## Ba2GaSi [P21/m]
DFT (r2SCAN) results
nearest-neighbour Ga–Si distance: 2.60 Å
nearest-neighbour Ba–Si distance: 3.44 Å

## La3Ge2 [P4/mbm]
DFT (r2SCAN) results
La 5d orbital occupancy per atom: 2.1
band center ε_5d − E_F of occupied La states: -1.47 eV
La 4f orbital occupancy per atom: 0.1
band center ε_4f − E_F of occupied La states: -1.15 eV
Ge 4s orbital occupancy per atom: 1.4
band center ε_4s − E_F of occupied Ge states: -7.96 eV

## Sr2ScO3F [P4/nmm]
DFT (r2SCAN) results
energy above hull (E_hull): 18 meV atom⁻¹
energy of cohesion: 6.00 eV atom⁻¹
mass density: 4.53 g/cm3

## MgMn5Ti(PO4)6 [P1]
r²SCAN+U shifted to the HSE06 gap results
index of refraction at 589 nm along a principal axis tilted 27° from b: 1.79
589 nm refractive index along an indicatrix axis inclined at 17° to a: 1.89
refractive index at 589 nm at 34° to the c axis: 1.90

## Ag2PbAuCl6 [P-1]
hybrid DFT (HSE06) results
highest Au on-site moment magnitude within atom-centered spheres: 0.46 Bohr magnetons
highest Cl on-site moment magnitude within atom-centered spheres: 0.10 Bohr magnetons

## Sr6CdSn(BO3)6 [R-3]
DFT (r2SCAN) results
nearest-neighbour B–O distance: 1.36 Å
nearest-neighbour Sn–O distance: 2.05 Å
nearest-neighbour Cd–O distance: 2.34 Å
nearest-neighbour Sr–O distance: 2.50 Å

## Ga4SnSb2Se [I-42m]
r²SCAN+rVV10 results
average volume of gallium atoms by Bader partitioning: 20.7 Å^3
average volume of tin atoms by Bader partitioning: 32.4 Å^3
average volume of antimony atoms by Bader partitioning: 36.2 Å^3
average volume of selenium atoms by Bader partitioning: 32.1 Å^3

## Zr3Bi2Sb [Cmcm]
r²SCAN+rVV10 results
worst-axis ρ_0λ: 33.4 ×10⁻¹⁶ Ω m²

## SrB5O7F3 [Cmc21]
DFT (r2SCAN) results
electron DOS mass m_de: 0.62 m_0
conduction-band effective DOS at 300 K: 1.2e+19 cm⁻³
energy distance from the lowest conduction band to the next: 0.96 eV
m_h*: 4.2 m_0
valence-band density-of-states effective mass: 5.5 m_0
effective density of states for holes at T = 300 K: 3.3e+20 cm⁻³

## CsLiAuSb [R3m]
r²SCAN+rVV10 results
absolute value of eQV_zz/h at the lithium nucleus: 0.243 MHz
highest nuclear quadrupole resonance frequency of lithium: 0.121 MHz
V_zz at the Sb nucleus: -16.0 ×10²¹ V/m²
EFG asymmetry parameter η at the Sb site: 0.00
absolute value of eQV_zz/h at the antimony nucleus: 210 MHz
highest nuclear quadrupole resonance frequency of antimony: 62.9 MHz

## TiNbSnN [P-6m2]
DFT (r2SCAN) results
ε′(633 nm): -4.1
imaginary part of the dielectric function at 633 nm: 16

## SrNiIn3 [I4mm]
DFT (r2SCAN) results
color coordinate L*: 77
redness (a*): 7
CIE 1976 b* coordinate: -6
chroma C*: 9

## La3AsTe6 [Cmc21]
hybrid DFT (HSE06) results
calculated bandgap energy: 1.08 eV

## Cr5C2 [C2/c]
DFT (r2SCAN) results
average Bader charge of Cr: 0.66 e
average Bader charge of C: -1.65 e

## LaPdGeSi2 [I4mm]
DFT (r2SCAN) results
stiffness coefficient c11: 162 GPa
stiffness coefficient c12: 79.8 GPa
stiffness coefficient c13: 71.8 GPa
stiffness coefficient c33: 174 GPa
stiffness coefficient c44: 57.9 GPa
stiffness coefficient c66: 50.3 GPa

## Li2CoGeS4 [Pc]
DFT (r2SCAN) results
electron effective mass along b: 1.3 m_0
electron effective mass along a direction 2° from [001]: 4.2 m_0
m_e* at 2° from the (100) plane normal: 25 m_0

## Ca3Ga8Al3 [Immm]
DFT (r2SCAN) results
ε_2 at 3 eV excluding the intraband (Drude) term: 19
ε_2 at 5 eV excluding the intraband (Drude) term: 5.0

## Zn5Bi [P6/mmm]
DFT (r2SCAN) results
N(E_F) with SOC: 0.34 per eV per atom

## YbFe5P3 [Pnma]
DFT (r2SCAN) results
magnetization M: 0.00 μ_B/atom

## LaHfNi4Al2 [P-6m2]
DFT (r2SCAN) results
mean interband ε″ (800–2500 nm): 31

## Ti2V3Si4 [P21/c]
DFT (r2SCAN) results
shortest Si–Si distance: 2.34 Å
nearest-neighbour V–Si distance: 2.37 Å
nearest-neighbour Ti–Si distance: 2.58 Å

## Sc2ZrSnN [P4/mmm]
DFT (r2SCAN) results
N(E_F) with SOC: 0.83 per eV per atom

## YZrB4 [P6/mmm]
DFT (r2SCAN) results
stiffness coefficient c11: 482 GPa
stiffness coefficient c12: 44.1 GPa
stiffness coefficient c13: 91.0 GPa
stiffness coefficient c33: 401 GPa
stiffness coefficient c44: 208 GPa

## WRu4Ga3 [R-3m]
DFT (r2SCAN) results
W 5d orbital occupancy per atom: 4.5
band center ε_5d − E_F of occupied W states: -4.04 eV
Ru 4d orbital occupancy per atom: 7.4
band center ε_4d − E_F of occupied Ru states: -2.67 eV
Ga 4s orbital occupancy per atom: 1.0
band center ε_4s − E_F of occupied Ga states: -7.81 eV